## first intermediate on the reaction profile for Ga-P bond breaking in water with HCl as the etchant (GaP represented by the Ga(OH)₂(H₂O)-PH₂ cluster), 3 further explicit waters, etchant at 1 mol/L, its parts already together, a path on which the metal first binds the new group; at this point: with the bond whole and a new group other than water on the metal
ωB97M-V/SMD//B3LYP-D4 results
Wiberg bond index of the Ga–P bond to the leaving group: 0.95
IAO atomic charge at the Ga centre: 0.95 e
IAO charge on the leaving P: -0.21 e
Ga-Cl Wiberg bond order (new bond): 0.80

## third intermediate in the aqueous oxidation of the Ga-P bond of Ga(OH)2(H2O)-PH2 (a cluster model of GaP) by Br2, 3 further explicit waters, etchant at 1 mol/L, multistep oxidation; at this point: with the bond whole and a new group other than water on the metal after the oxidant has split
ωB97M-V/SMD//B3LYP-D4 results
Wiberg bond index of the Ga–P bond to the leaving group: 0.56
IAO atomic charge at the Ga centre: 1.07 e
IAO charge on the leaving P: 0.41 e
Ga-Br Wiberg bond order (new bond): 0.49

## the intermediate in the aqueous cleavage of the Ga-P bond of Ga(OH)2(H2O)-PH2 (a cluster model of GaP) by acid hydrolysis with H3O⁺, 2 further explicit waters, etchant at 1 mol/L, hydrolysis; at this point: with the bond whole and no new group other than water on the metal
ωB97M-V/SMD//B3LYP-D4 results
remark: a structure keeps a stray imaginary mode
Wiberg bond index of the Ga–P bond to the leaving group: 0.66
IAO atomic charge at the Ga centre: 1.26 e
IAO charge on the leaving P: 0.30 e

## first intermediate on the reaction profile for Ga-P bond breaking in water with HCl as the etchant (GaP represented by the GaCl₂(H₂O)-PH₂ cluster), 3 further explicit waters, etchant at 1 mol/L, its parts already together, a path on which the metal first binds the new group; at this point: with the bond whole and no new group other than water on the metal
ωB97M-V/SMD//B3LYP-D4 results
Wiberg bond index of the Ga–P bond to the leaving group: 0.72
IAO atomic charge at the Ga centre: 0.89 e
IAO charge on the leaving P: 0.32 e

## the second intermediate in the aqueous cleavage of the Ga-P bond of GaCl2(H2O)-PH2 (a cluster model of GaP) by HBr, 3 further explicit waters, etchant at 1 mol/L, its parts already together, a path on which the metal first binds the new group; at this point: with the bond whole and a new group other than water on the metal
ωB97M-V/SMD//B3LYP-D4 results
Wiberg bond index of the Ga–P bond to the leaving group: 0.51
IAO atomic charge at the Ga centre: 0.70 e
IAO charge on the leaving P: 0.27 e
Ga-Br Wiberg bond order (new bond): 0.79

## fourth transition state in the aqueous oxidation of the Ga-P bond of Ga(OH)2(H2O)-PH2 (a cluster model of GaP) by H2O2 with H3O⁺, 3 further explicit waters, etchant at 1 mol/L, its parts already together, multistep oxidation; at this point: 2 H transfers
ωB97M-V/SMD//B3LYP-D4 results
Wiberg bond index of the Ga–P bond to the leaving group: 0.77
IAO atomic charge at the Ga centre: 1.16 e
IAO charge on the leaving P: 0.93 e

## the second intermediate in the aqueous cleavage of the Ga-P bond of Ga(OH)2(H2O)-PH2 (a cluster model of GaP) by HF, 1 further explicit water, etchant at 1 mol/L, a path on which the metal first binds the new group; at this point: with the bond whole and a new group other than water on the metal
ωB97M-V/SMD//B3LYP-D4 results
Wiberg bond index of the Ga–P bond to the leaving group: 0.64
IAO atomic charge at the Ga centre: 1.27 e
IAO charge on the leaving P: 0.29 e
Ga-F Wiberg bond order (new bond): 0.58

## the second transition state in the aqueous cleavage of the Ga-P bond of Ga(OH)2(H2O)-PH2 (a cluster model of GaP) by HF, 1 further explicit water, etchant at 1 mol/L, a path on which the metal first binds the new group; at this point: 3 H transfers
ωB97M-V/SMD//B3LYP-D4 results
Wiberg bond index of the Ga–P bond to the leaving group: 0.77
IAO atomic charge at the Ga centre: 1.21 e
IAO charge on the leaving P: -0.01 e

## first intermediate on the reaction profile for Ga-P bond breaking in water with HBr as the etchant (GaP represented by the GaCl₂(H₂O)-PH₂ cluster), 3 further explicit waters, etchant at 1 mol/L, its parts already together, a path on which the metal first binds the new group; at this point: with the bond whole and no new group other than water on the metal
ωB97M-V/SMD//B3LYP-D4 results
Wiberg bond index of the Ga–P bond to the leaving group: 0.71
IAO atomic charge at the Ga centre: 0.90 e
IAO charge on the leaving P: 0.32 e

## first intermediate on the reaction profile for Ga-P bond breaking in water with H₃PO₄ as the etchant (GaP represented by the Ga(OH)₂(H₂O)-PH₂ cluster), 3 further explicit waters, etchant at 1 mol/L, a path on which the metal first binds the new group; at this point: with the bond whole and a new group other than water on the metal
ωB97M-V/SMD//B3LYP-D4 results
Wiberg bond index of the Ga–P bond to the leaving group: 0.98
IAO atomic charge at the Ga centre: 1.10 e
IAO charge on the leaving P: -0.20 e

## TS1 for Ga-P hydrolysis of Ga(OH)₂(H₂O)-PH₂ (GaP cluster model) in water, 2 further explicit waters, in pure water, hydrolysis; at this point: H transfer
ωB97M-V/SMD//B3LYP-D4 results
Wiberg bond index of the Ga–P bond to the leaving group: 0.74
IAO atomic charge at the Ga centre: 1.18 e
IAO charge on the leaving P: -0.01 e